Computed values

1. reaction IrH(PF3)4(g) + SiHCl3(g) + 1/2 H2(g) → IrSi(s) + 4 PF3(g) + 3 HCl(g): RPBE//rev-vdW-DF2 (remark: this method missed its lab check, putting depositions too far uphill) electronic energy change of the reaction, ΔE 2.53 eV, free energy of reaction, ΔGr, at 200 °C and a partial pressure of 1 bar for each gas -1.03 eV, free energy of reaction, ΔGr, at 300 °C and a partial pressure of 1 bar for each gas -1.71 eV, free energy of reaction, ΔGr, at 400 °C and a partial pressure of 1 bar for each gas -2.38 eV
2. SrPd₂Bi₂ (P4/nmm, No. 129), r2SCAN structure: r²SCAN with spin–orbit coupling + Boltzmann transport with a constant mean free path (remark: the same calculation in r2SCAN missed its lab check; without dispersion, so weakly bound layers or chains may lie too far apart; so anisotropic that a polycrystal's value can lie far from the mean) apparent carrier conc. n_Hall at 295 K (from magnitude of avg. RH) 14.0 ×10²² cm⁻³, Hall mobility per nanometre of carrier mean free path (T = 295 K) 0.201 cm² V⁻¹ s⁻¹
3. oxidative addition Ir(acac)(cod)(g) + H₂(g) → IrH₂(acac)(cod)(g), acac: acetylacetonate, cod: 1,5-cyclooctadiene: PW6B95-D3(BJ)//ωB97X-D3(BJ) (remark: the same calculation in ωB97M-V missed its lab check on transition metals' reaction enthalpies) reaction enthalpy ΔHr (298 K) 10.6 kJ/mol
4. a-HfO₂ slab with 6.7 surface OH per nm², reaction O-H* + HfCp2Me2 → O-Hf(C5H5)2Me* + CH4 (HfCp2Me2 = bis(cyclopentadienyl)dimethylhafnium), 1.19 nm² cell: optB88-vdW//r²SCAN+rVV10 (remark: not checked against measurements; one patch of a glass that a learned potential made) reaction energy to the adsorbed products, relative to the separated reactants -2.78 eV, ΔEr for non-interacting reactants going to non-interacting products -2.41 eV, byproduct desorption energy, E_des 0.37 eV
5. O₂ as a molecular interstitial in an amorphous oxide with cation composition Ga:Zn = 2:1, at a site beside a void where it rests at charge 0 as a triplet O2 molecule, with O bonded to no metal, and O bonded to Zn at 2.49 Å: r²SCAN (remark: a learned potential made the glass; not checked against measurements, and a related check on crystals missed; one site in one model) effective U of the defect 0.18 eV
6. single Mg adatom on the adsorbate-free Ti-terminated TiN(111) face: rev-vdW-DF2 (remark: the same calculation in r2SCAN+rVV10 missed its lab check on metal adatoms) adatom adsorption energy E_ads (gas-phase atom as zero, negative if bound) -1.869 eV
7. β-phase Si₃N₄ (0001) surface with areal densities of 6.0 NH₂/nm² and 6.0 NH/nm², band of the symmetric C-H stretch of CH3 bonded to O (3 modes per cell) at the reacting site after the step N-H* + Hf(OMe)4 → N-Hf(OMe)3* + MeOH, 1.5 nm² cell: rev-vdW-DF2 (remark: such values missed their lab check in r2SCAN+rVV10; the product may have lower forms) intensity-weighted average harmonic wavenumber 2846 1/cm
8. OH-terminated α-cristobalite SiO₂(101) bearing 4.9 single Si–OH groups per square nanometer, O atom (in C2H6GaO3; bonded to O and C) of the adsorbed product of the step O-GaMe2* + O3 → O-GaMe(CH2-OOOH)* (earlier: GaMe3 binds at O-H and loses Me as CH4), coverage 0.61 per nm²: r²SCAN+rVV10 (remark: the product may have lower forms) O–O bond length 1.42 Å, r(O-C) 1.44 Å, height along the surface normal, measured from the adsorbate-free slab's topmost heavy atom 2.6 Å
9. low-density amorphous InGaZnO₄ (5.53 g/cm³) with one O atom replaced by F, charge +1, as a fluoride ion, with F bonded to Ga at 1.86 Å, In at 2.24 Å: r²SCAN (remark: a learned potential made the glass) harmonic wavenumber of the highest localised defect vibration (host immobilised) 476 1/cm, Bader effective charge of that F -0.78 e
10. gaseous C8H18Ge2 (SMILES [CH3][Ge]([CH3])([CH3])[C]#[C][Ge]([CH3])([CH3])[CH3]), from the crystal with space group P21/c, 2 formula units per primitive cell, hypothetical packing copied from the Si analogue: rev-vdW-DF2 μ 0.00 D, mean r(Ge–C) 1.948 Å
11. gas-phase reaction Co(CO)2(NO)(NCMe) → Co(CO)2(NO) + MeCN, NCMe: acetonitrile: a collision-limit estimate on r²SCAN-D4//PBE0-D3(BJ) (remark: not checked against measurements; the program warned about an electronic state) upper limit of log10 k∞ (k∞ in s⁻¹) at 200 °C 4.8, upper limit of log10 k∞ (k∞ in s⁻¹) at 300 °C 7.1, upper limit of log10 k∞ (k∞ in s⁻¹) at 400 °C 8.7
12. amorphous In-Ga-Zn oxide (In:Ga:Zn = 1:3:6), Zn atom (bonded to 4 O; to 5 O without the defect; 3.03 Å from the defect) at an O vacancy (charge +2; the missing O was bonded to 1 In and 3 Zn; nearest metals Zn at 2.2 Å, In at 2.4 Å, Zn at 2.8 Å, Ga at 3.0 Å and Zn at 3.0 Å): LAK on r²SCAN geometries (remark: such values missed their lab check; a learned potential made the glass) ⁶⁷Zn C_Q 28.6 MHz
13. C at the coherent interface of Ir(111) with Ru(0001), most stable site, one solute atom per 0.77 nm², matched at 1:1 surface cells, rotated by 0°, Ru strained by 0.5% and 0.5%: r²SCAN (remark: an idealized interface, with no sites tried inside the Ru) minimum C-Ir distance from the solute 1.99 Å, minimum C-Ru distance from the solute 2.04 Å, Q_Bader(C solute) -0.77 e, C solute Voronoi volume 8.2 Å^3
14. W(110) with 8.0 F per nm² on its terrace, etch step *WO2 + *F → WO2F(g) (the W is an adatom, and takes F from the terrace), 1.13 nm² cell: r²SCAN+rVV10 r(W-F) at the TS, bond formed 2.94 Å, r‡(W-F), shorter of two cleaved bonds 2.88 Å, W–F distance at the saddle point, longer of two bonds broken by the reaction 3.28 Å, ν_imag of the transition state (lower bound) 159 1/cm
15. a single Mo adatom on Cu(111) with Si in a quarter of its top layer: transition-state theory on PBEsol with r²SCAN+rVV10's prefactor (remark: not checked against measurements; functionals disagree on its spin; the added element's arrangement is assumed) hopping rate per path in the easiest direction at 25 °C 20 s⁻¹, hopping rate per path in the easiest direction at 100 °C 3400 s⁻¹, hopping rate per path in the easiest direction at 250 °C 1.1e+06 s⁻¹, hopping rate per path in the easiest direction at 400 °C 2.8e+07 s⁻¹
16. reaction of H₂O₂ with Ge(OH)₂F–OGe(OH)₃ (model compound for GeO₂) in water that cleaves the Ge–O linkage but not the reagent's O–O bond, 3 further explicit waters, etchant at 1 mol/L, associative path: ωB97M-V/SMD//B3LYP-D4 (remark: this method missed its lab check; the change with temperature is unreliable) effective activation Gibbs energy at 80 °C (maximum rise above the lowest preceding minimum, reactants included) 49.8 kJ/mol, log10(k_Eyring/s⁻¹) per bond at 80 °C with 1 mol/L etchant 5.5